Formula; Symmetry; System; Method; Remark; Result; experiment
Cu2AlGaO4(11-20) surface; P-3m1, no. 164; d_slab = 7.4 Å; PBE; -; "mean nearest-neighbour distance 1.859 Å; vertical distance between the film's topmost and bottommost nuclei 6.167 Å; minimum distance between any two atoms 1.780 Å"; -
ScInSiGeO7; P1, no. 1; phosphorus atom occupying an oxygen lattice site (P_O) (site 2 of 7), 1-in-21 replacement; SevenNet-0 (machine-learned potential); -; substitution energy E_sub 4.68 eV; -
InAlSb2; P3m1; (11-20) surface, 6.7 Å film; r2SCAN; -; γ_surf 0.49 J/m²; -
In3Ga2AlAs6; P-4m2, no. 115; germanium atom occupying an arsenic lattice site (Ge_As) (site 2 of 3), 1-in-12 replacement; revPBE+D3(BJ); doubtful: it includes the strain energy of another functional's geometry; substitution energy E_sub 1.07 eV; -
Ta2CuPtAl4; Cmmm, no. 65; -; WC; -; electronic DOS in a window of about ±0.4 eV centered on the Fermi energy 0.953 states/eV per atom; -
MgSc2GeO6(010) surface; P2_1/c, no. 14; d_slab = 8.0 Å; r2SCAN; -; "mean nearest-neighbour distance 1.910 Å; vertical distance between the film's topmost and bottommost nuclei 7.039 Å; minimum distance between any two atoms 1.792 Å"; -
MgCdZn2O4(010) surface; Amm2, no. 38; d_slab = 12.0 Å; PBE; -; electron work function 5.42 eV; -
RuAsN(100) surface; Pmn2_1, no. 31; d_slab = 7.1 Å; MACE-MPA-0 (machine-learned potential); -; γ_surf 0.58 J/m²; -
Na2Cd3Se3S; R3m, no. 160; -; PBEsol; -; ΔE_f -0.68 eV per atom; -
NiB; Cmcm; (001) surface, 5.9 Å film; LDA; -; electronic DOS in a window of about ±0.2 eV centered on the Fermi energy 0.312 states/eV per atom; -
GeSi2N4(010) surface; P2_1/m, no. 11; d_slab = 5.9 Å; r2SCAN; -; calculated E_gap 1.95 eV; -
Sn3Ge2SiN8; Pm, no. 6; -; LDA; doubtful: it includes the strain energy of another functional's geometry; ΔE_f -0.25 eV per atom; -
Y3Sc4N7; R3m; -; HSE06+D3(BJ); -; "calculated widest band gap in the vicinity of the Fermi level 0.893 eV; calculated energy gap between occupied and unoccupied states 0.893 eV"; -
Ti2CoAl3; P4mm; -; PBEsol; -; "lattice parameter a 2.888 Å; lattice parameter c 10.36 Å"; -
PtNiSi2; Pmc2_1, no. 26; -; PBEsol; doubtful: it includes the strain energy of another functional's geometry; ΔE_f -0.65 eV per atom; -
BaLa2ZrO6(001) surface; P2_1/c, no. 14; d_slab = 6.0 Å; PBE; -; ionisation energy 4.35 eV; -
AuBr; P42/ncm; sheet, 3 layers; LDA; -; EA 3.78 eV; -
Ni2P (dinickel phosphide); P-62m, no. 189; -; PBEsol; -; "lattice parameter a 5.815 Å; lattice parameter c 3.308 Å; calculated density 7.629 g/cc; mean nearest-neighbour distance 2.236 Å; minimum distance between any two atoms 2.184 Å"; a = 5.86, c = 3.37 Å (C22 type), density = 7.33 g/cm³ (hexagonal, theoretical density)
TiNbAlC; P-6m2, no. 187; mercury atom occupying an aluminum lattice site (Hg_Al) (next to 6 Al and 6 Ti), 1-in-8 replacement; PBEsol; -; electronic DOS in a window of about ±0.4 eV centered on the Fermi energy 0.348 states/eV per atom; -
In2AlP3; P-3m1, no. 164; -; PBEsol; -; "lattice parameter a 3.767 Å; lattice parameter c 9.205 Å"; -
TiHfCN; R3m; (11-20) surface, 7.8 Å film; r2SCAN; -; electron work function 3.18 eV; -
NaLiTaNbO6; R3; -; SevenNet-l3i5 (machine-learned potential); -; "Hill-averaged shear modulus G_H 48.26 GPa; E_Hill 124.2 GPa; elastic stiffness constant C11 172.1 GPa; elastic stiffness constant C12 51.33 GPa; elastic stiffness constant C13 59.69 GPa; elastic stiffness constant C33 189.6 GPa"; -
SbVSe4; P2/m, no. 10; -; optB86b-vdW; doubtful: it includes the strain energy of another functional's geometry; ΔE_f -0.41 eV per atom; -
Al2CO (aluminium monoxycarbide); P-6m2, no. 187; neutral vacant aluminum site (Va_Al) (next to 3 C and 2 O), 32-atom simulation cell; HSE06; doubtful; "total spin moment per cell 0.500 μB; maximum local spin moment 0.063 μB"; -